* 4H-Ge [P63/mmc, No. 194]: CHGNet 0.3.0 (machine-learned potential) VRH shear modulus G 3.94 GPa, Hill Young's modulus E_H 11.54 GPa, elastic stiffness coefficient c11 59.54 GPa, elastic stiffness coefficient c12 52.81 GPa, elastic stiffness coefficient c13 52.02 GPa, elastic stiffness coefficient c33 60.36 GPa [expt.: Ge (Fd-3m): shear modulus 54.8 GPa, Young's modulus 132 GPa]
* wurtzite AlP [P63mc, No. 186], at a pressure of 1 GPa: DFT-PBEsol lattice parameter a 3.847 Å, cell parameter along the c axis 6.316 Å, D_calc 2.377 g/cm^3, mean nearest-neighbour distance 2.358 Å, smallest first-neighbour distance of phosphorus 2.358 Å, largest P–ligand distance in the first coordination shell 2.367 Å [expt.: AlP (cubic, F-43m) at ambient pressure: density 2.4 g/cm³ (300 K)]